crystal  space group  case  method  remark  result
BaP10  Cmc21  C on P's site, site 4a at 0 0.45 0.94  r²SCAN with HSE06 band edges  -  unpaired electrons (charge +1) 0.00; unpaired electrons (charge 0) 1; unpaired electrons (charge -1) 0.00
CsTmS2  R-3m  Tm on Cs's site  r²SCAN+rVV10 with HSE06 band edges  further charges may be stable  emission width at 300 K (hole capture at charge +1) 0.45 eV
Cd3 Hg1 Te4  I-42m, No. 121  Te_{Hg} center  hybrid DFT (HSE06)  -  transition level above valence band (+2/+1) 0.17 eV; transition level below conduction band (+2/+1) 0.98 eV; transition level above valence band (+1/0) 0.38 eV; transition level below conduction band (+1/0) 0.77 eV
luzonite Ga3AlAs4  -  V_{Ga} center  hybrid DFT (HSE06)  -  transition level above valence band (+3/+1) 0.37 eV; transition level below conduction band (+3/+1) 1.29 eV; transition level above valence band (+1/-1) 0.47 eV; transition level below conduction band (+1/-1) 1.19 eV; transition level above valence band (-1/-2) 0.76 eV; transition level below conduction band (-1/-2) 0.90 eV
TlAlGeS3  P21/m  Ce on Ge's site, in the growth that favours it most  r²SCAN with HSE06 band edges  further charges may be stable  formation energy with Fermi level in mid gap 2.80 eV
(11-20) Al1 P1 Se1 Zn1 surface  R3m, No. 160  top layer Al1 P1 Se1 Zn1, then Al1 P1 Se1 Zn1, from the bulk band edges  DFT (r2SCAN)  -  electron affinity 3.5 eV
Ag2 Al1 In1 Te4  I-4, No. 82  V_{Te} center  r²SCAN+rVV10 with HSE06 band edges  -  transition level above valence band (+2/0) 0.25 eV; transition level below conduction band (+2/0) 1.27 eV; transition level above valence band (0/-1) 0.83 eV; transition level below conduction band (0/-1) 0.69 eV; transition level above valence band (-1/-2) 1.22 eV; transition level below conduction band (-1/-2) 0.30 eV
Rb2NbF6  P-3m1  (0001) surface, ending in Rb over 3 F  DFT (r2SCAN)  -  surface energy 0.2 J/m2
AgBiS2  R-3m  interstitial H  DD-RSH-CAM  -  transition level above valence band (+1/0) 1.03 eV; transition level below conduction band (+1/0) 0.00 eV
(0001) Al1 Sb1 Te1 Zn1 surface  R3m, No. 160  top layer a half-occupied layer of Zn, then Sb and, on the other side, top layer a half-occupied layer of Zn, then Te  r²SCAN+rVV10  -  mean surface energy 0.91 J/m²; mean tensile surface stress averaged over directions 0.5 N/m
KZn4P3  R-3m  neutral Zn vacancy, site 6c at 0 0 0.2, Zn-rich  DFT (r2SCAN)  -  unrelaxed formation energy 1.34 eV; change of net moment 0.0 μB
diamond cubic Si  Fd-3m  Sb on Si's site next to Te on Si's site  hybrid DFT (HSE06)  shallow levels aren't counted  highest stable charge 3 e; lowest stable charge 0 e
α-Al2O3  R-3c  Ti on Al's site next to interstitial H  PBE0  -  binding energy (positive if they attract) (Ti_Al(+1) + H_i(+1) → Ti_Al–H_i(+2)) -0.40 eV; binding energy (positive if they attract) (Ti_Al(0) + H_i(+1) → Ti_Al–H_i(+1)) 0.12 eV; binding energy (positive if they attract) (Ti_Al(0) + H_i(0) → Ti_Al–H_i(0)) 2.00 eV; binding energy (positive if they attract) (Ti_Al(0) + H_i(-1) → Ti_Al–H_i(-1)) 1.35 eV; binding energy (positive if they attract) (Ti_Al(-1) + H_i(-1) → Ti_Al–H_i(-2)) 0.45 eV
(100) Cr6 Dy1 Ge6 surface  Amm2, No. 38  top layer a half-occupied layer of DyGe2, then 3 Cr  DFT (r2SCAN)  -  work function 4.1 eV
(103) Er1 Fe2 Si2 surface  I4/mmm, No. 139  top layer Fe, then Si  DFT (r2SCAN)  -  tensile surface stress averaged over directions 0.6 N/m
RbTaOCl4  C2  -  r²SCAN+rVV10  -  energy of formation -2.2 eV/atom
Cs2AuBr  P4/mmm  Au and Cs on each other's sites, charge: 0  r²SCAN+rVV10  -  energy to exchange two nearby atoms 1.84 eV
wurtzite beryllium oxide  -  B_{Be}-V_{O} complex  hybrid DFT (HSE06)  B_Be–v_O(-5) can rearrange into a lower defect; B_Be–v_O(-5) is lower with its parts further apart; some electrons of B_Be–v_O(-5) may be the host's own; B_Be–v_O(-5) may not be converged; B_Be–v_O can rearrange into a lower defect  binding energy (positive if they attract) (B_Be(-3) + v_O(-2) → B_Be–v_O(-5)) 0.57 eV
(101) Al1 Cu2 Ga1 Te4 surface  I-4, No. 82  top layer Cu, then Te, Cu, Te and Ga, from the bulk band edges  r²SCAN+rVV10  -  electron affinity 3.8 eV
Ag2Zr(SeO3)2F2  Cmce  (131) surface, ending in F over SeO2  DFT (r2SCAN)  -  outer atoms move out from slab middle (F) 0.52 Å
Ta0.5Sc0.5B2  P6/mmm  random alloy  DFT (r2SCAN)  -  volume 9 Å³/atom
(0001) Al2 Hf6 Pt1 surface  P-62m, No. 189  top layer Hf3Al2, then Hf3Pt  DFT (r2SCAN)  -  work function 3.3 eV
A15 Nb3Si  -  neutral V_{Nb} center, at the Nb-rich extreme  DFT (r2SCAN)  -  defect formation energy 1.9 eV
strontium zinc oxide  Pnma, No. 62  -  DFT (r2SCAN)  -  energy of formation -2.3 eV/atom